First-principles data

Mg3CdPdPtCu6 (space group R3m) by PBEsol → density of states N(E) averaged over approximately EF ± 0.4 eV 0.315 states/eV per atom, energy of mixing ΔE_mix (reference states: Mg4PdPtCu6 and Cd4PdPtCu6, both in space group R-3m) -3.235 meV/atom
Ca2AuCu (space group P4/mmm), Vac_{Au}^0 defect, 32-atom cell, from the pure elements by PBEsol → formation enthalpy 1.54 eV
Sc2AuAg3 (space group P4mm), Mg_{Sc} defect (next to 9 Ag and 1 Au), 1 in 8 by r2SCAN → cell parameter a 3.526 Å, c-axis lattice parameter 8.884 Å, mean distance between the dopant and its 10 nearest neighbours 2.898 Å, volume change per atom -0.398 %
Mg5IrPd4 (space group P4/mmm), Pt_{Ir} defect, 1 in 4 by r2SCAN → cell parameter a 3.174 Å, c-axis lattice parameter 15.37 Å, mean distance between the dopant and its 8 nearest neighbours 2.707 Å, volume change per atom 0.127 %
TiSn2TaSe5S3 (space group Pm) by SOGGA (remark: doubtful: it includes the strain energy of another functional's geometry) → energy of mixing ΔE_mix (reference states: TiSn2TaS8 and TiSn2TaSe8, both in space group P2/m) -2.924 meV/atom
ordered LaSe0.5S1.5 (space group Imm2) by r2SCAN+D4 (remark: doubtful: it includes the strain energy of another functional's geometry) → energy of mixing ΔE_mix (reference states: LaSe2 and LaS2, both in space group Immm) -15.61 meV/atom
Ba5Au2Ga (space group Fmmm), Li_{Au} defect, 1 in 8 by vdW-DF-C09 (remark: doubtful: it includes the strain energy of another functional's geometry) → substitution energy 1.61 eV
ZrTi4Mn (space group C2/m), (110)-oriented surface, 7.8 Å film by HSE06 (remark: doubtful: the cells may differ in a second way, such as a distortion that only some of them made, so their differences needn't come from the stated change) → density of states N(E) averaged over approximately EF ± 0.2 eV 0.839 states/eV per atom
Na4LiRuO4 (space group C2) by r2SCAN → volume per atom 13.3 Å3/atom
Ca2Ni3CuSi2 (space group P3m1) by PBEsol → volume per atom 16.7 Å3/atom
Ir2AuZn3 (space group Cmmm), Au_{Ir}^0 defect, 24-atom cell, from the pure elements by HSE06 (remark: doubtful: it includes the strain energy of another functional's geometry) → formation enthalpy 0.42 eV
NaLi2AgI4 (space group I-42m), (100)-oriented surface, 9.9 Å film by LDA (remark: doubtful: it includes the strain energy of another functional's geometry) → specific surface energy 0.42 J m-2
BaPbHgO2Br2 (space group Cm), (010) surface, 8.2 Å film by r2SCAN+rVV10 → ionisation energy 5.43 eV
Rb12Zn6PTe11 (space group P1) by LDA → max. atomic spin moment ms 0.757 μB
Si3Ge2Sn (space group I-4m2) by MS1 → calculated width of the largest electronic gap close to EF 0.571 eV, calculated gap between the highest occupied and lowest unoccupied levels 0.571 eV
Hf3Zr3NbN8 (space group R-3m), Pb_{Zr} defect, 1 in 6 by r2SCAN → substitution energy 6.71 eV
O1-NiO2 (space group P-3m1), Co substituting for Ni, 1 in 18 by r2SCAN+D3(BJ) → cell parameter a 2.775 Å, c-axis lattice parameter 4.389 Å, mean distance between the dopant and its 6 nearest neighbours 1.857 Å, volume change per atom 0.013 %
LaCo2Ga5 (space group Immm) by BEEF-vdW → density of states N(E) averaged over approximately EF ± 0.2 eV 0.536 states/eV per atom
Ti3Ir2Sn3 (space group P-62m), W_{Ti} defect, 1 in 9 by LDA (remark: doubtful: the average over energy may be far from the value at the Fermi level itself, and can even change the other way) → density of states N(E) averaged over approximately EF ± 0.4 eV 0.717 states/eV per atom
ordered In0.4Al0.6P (space group R3m) by PBEsol → electron band mass 0.35 m₀
MnCo5Ga6 (space group Immm), Mn_{Co}^0 defect (site 1 of 3), 24-atom cell by PBEsol → average displacement of first-nearest-neighbor atoms away from the defect site 0.032 Å, displacement d_max of the most displaced host atom 0.082 Å
RuW3Ni2Cu2Al8 (space group Fmmm) by PBEsol → bulk modulus B 170 GPa
RhAsS (space group P2_13), (110)-oriented surface, 12.2 Å film by r2SCAN → average nearest-neighbour interatomic distance 2.325 Å, slab thickness between the outermost nuclei 11.99 Å, shortest interatomic distance d_min 2.232 Å
Ta2AuAl (space group P4/mmm), Hg_{Al} defect, 1 in 8 by r2SCAN → cell parameter a 2.869 Å, c-axis lattice parameter 8.260 Å, mean distance between the dopant and its 12 nearest neighbours 2.886 Å, volume change per atom 1.055 %